vacuum-separated HfO$_2$ (100) slab containing 6 cation planes and constructed from the non-centrosymmetric orthorhombic structure (space group Pca2_1), polar axis c, 1×2 cell, bare, doped with 1 Al for Hf and 1 interstitial H per 51 Å² cell, dopants in the middle layers by r2SCAN+rVV10 (remark: not checked against measurements; the doped film is only metastable) -> Al solution energy with α-Al2O3 and H$_2$O as reactants and monoclinic HfO$_2$ as product 0.509 eV per Al, abs. change in face-to-face E$_{vac}$ offset (doped vs. undoped) 0.09 eV